Calculated properties

Sr3Sc2O6 (Cmcm) / HSE / net magnetic moment 0.00 μB/atom
CuNi2PtO5 (P2/m) / r2SCAN+U / volume 10.7 Å³/atom
O4SiV2 (Pnma), (010) facet / r2SCAN+U / ionization energy 3.09 eV
FeCo2Ga4 (P4/mmm) / r²SCAN / largest atomic moment 2.12 μB / magnetisation 0.02 T / size of the spin polarisation at Fermi level 2 %
Ga2Pt2Te5 (P3m1) / r2SCAN+rVV10 / net magnetic moment 0.00 μB/atom
Co4Hf3Ru2Sn3 (I4/mmm) / r²SCAN / bulk modulus 182 GPa
Co3Sc2Si (P6_3/mmc), (0001) facet, spin-unpolarized / GGA-PBEsol / work function 3.17 eV
B6LuMnZr (P6mm) / r²SCAN / volume 9.7 Å³/atom
Nb2O5V (Cmc2_1) / r2SCAN+U / net magnetic moment 0.00 μB/atom
GaAlO3 (Pna21) / r²SCAN / volume 9.6 Å³/atom
CsScGeSe4 (I-4), gap: G0W0, wavelength: 589, thickness: 500 / r2SCAN with independent particles and G0W0's gap, at long wavelengths / long-wave refractive index by independent particles 2.12 / long-wave birefringence by independent particles 0.118
Cu2Mg2O3 (Pm) / r²SCAN / net magnetic moment 0.00 μB/atom
CaIn2TiO6 (Pca21) / r²SCAN / formation energy -2.59 eV/atom
Ag3Bi3GaSc (P3m1) / r2SCAN+rVV10 / volume 24.0 Å³/atom
SrIr2O5 (P42/mnm) / r²SCAN / volume 12.3 Å³/atom
WCu3 (P-3m1) / r²SCAN / density 11.99 g/cm³ / energy above competing phases 290 meV/atom / cohesive energy 4.62 eV/atom / states at Fermi level 0.56 per eV per atom
BiNNi3 (P3) / r2SCAN+rVV10 / net magnetic moment 0.00 μB/atom
AsBaFMg (P4/nmm) / diffusion Monte Carlo on cohesion (with LDA's fixed nodes) / cohesive energy by diffusion Monte Carlo 4.13 eV per atom
O5PV (C2/m) / r²SCAN / formation energy -2.22 eV/atom; vs lab value: O5PV (phase not stated): formation enthalpy = -1658.5 kJ/mol (298 K)
CoMnTa2Te4 (Pmn2_1) / r2SCAN+rVV10 (remark: the magnetic order is undecided) / largest atomic moment 3.33 μB / magnetisation 0.23 T / size of the spin polarisation at Fermi level 44 % / lead of parallel spins over the best other order 0.0 meV per magnetic atom
Sr2LuMn2FeO9 (Pnma) / r2SCAN+U / shear modulus 97 GPa / Young's modulus 246 GPa
Ge5Pt3 (P4/mmm) / r²SCAN / density 10.81 g/cm³ / energy above competing phases 298 meV/atom / cohesive energy 4.64 eV/atom / states at Fermi level 0.48 per eV per atom
Ag3(HSeO4)(SeO4) (Cc) / r²SCAN / volume 13.4 Å³/atom
NH4CrCl3 (Cc) / r2SCAN+rVV10 / density 2.31 g/cm³ / energy above competing phases 1 meV/atom / cohesive energy 3.38 eV/atom
ordered LaErMgIn0.5Al0.5 (P-4m2) / r²SCAN (remark: 4f levels left out) / calculated band gap 0.00 eV
Mg2S5V3 (C2/m), double counting: following, bands: pbesol, kelvin: 600 / PBEsol+DMFT at 600 K, paramagnetic / gap of the paramagnet by DMFT 1.6 eV / paramagnet's largest lasting local moment along one axis by DMFT 2.92 μB / largest instantaneous local moment along one axis by DMFT 3.05 μB
AuCsKPb3RbSn (P2_1/m) / r2SCAN+rVV10 / calculated least direct gap 0.96 eV
N2S2 (P2_1/c) / HSE06+D3 / volume 16.5 Å³/atom
Mn3Pd (R-3m), (0001) facet / r²SCAN / surface energy 1.54 J/m2
Hf3TaFe8 (P3m1) / r²SCAN / shear modulus 96 GPa / Young's modulus 238 GPa
N3Si2Y (Pba2) / r²SCAN / volume 12.8 Å³/atom
Mn7Se8 (C2/m) / GGA-PBEsol / bulk modulus 48 GPa